* Yb7Au3 in P6_3mc, hexagonal: DFT (r2SCAN) number of electrons in occupied 5d states per Yb atom 1.6, Yb 5d-band center vs. EF (occupied states) -2.28 eV, number of electrons in occupied 4f states per Yb atom 13.8, Yb 4f-band center vs. EF (occupied states) -0.37 eV, number of electrons in occupied 5d states per Au atom 9.5, Au 5d-band center vs. EF (occupied states) -5.26 eV
* BaNbAs in P4/nmm, tetragonal: r2SCAN+rVV10 number of electrons in occupied 5p states per Ba atom 6.0, Ba 5p-band center vs. EF (occupied states) -14.20 eV, number of electrons in occupied 4d states per Nb atom 4.4, Nb 4d-band center vs. EF (occupied states) -2.07 eV, number of electrons in occupied 4s states per As atom 1.6, As 4s-band center vs. EF (occupied states) -11.11 eV